Q: What does HSEsol give for PbTi2SnO6 (P4mm, No. 99) ((110)-plane biaxial strain: +0.75%)?
A: The calculated band gap is 1.95 eV.

Q: What does DFT-PBE give for IrCu2Al3 (Fmm2, No. 42) (using the CoCu2Al3 cell parameters)?
A: The calculated band gap is 0.00 eV.

Task: estimate the PBE+D3 result for SbSBr (Pnma) (-2% biaxial strain in the (010) plane).
Answer: calculated band gap 1.49 eV
Measurements on unstrained SbSBr (Pnma) find a band gap of 2.2 eV (single crystal, photoconductivity spectrum).

Q: What does PBE+D3(BJ) give for Sn3SiS8 (P-3m1)?
A: The calculated band gap is 0.91 eV.

Task: estimate the DFT-PBEsol result for VWCN (R3m).
Answer: calculated band gap 0.00 eV

Task: estimate the PBE0@PBE result for willemite-II Si3N4 ((111)-plane biaxial strain: -1.2%).
Answer: calculated band gap 6.22 eV
Experimentally, unstrained Si3N4 (amorphous) has a band gap of 5.0 eV (approximate value).

Q: What does DFT-PBEsol give for SiC7 (P-43m, No. 215) ((001)-plane biaxial strain: +1%)?
A: The calculated band gap is 2.28 eV.

Q: What does HSE06@PBE give for MgGe2ZrO5 (P3m1, No. 156) (biaxially strained by +1.5% in the (0001) plane, cell otherwise fixed)?
A: The calculated band gap is 2.32 eV.